We ran CAM-B3LYP on Cd6SeS3Te2 (C2) and found that its calculated smallest direct gap is 4.083 eV.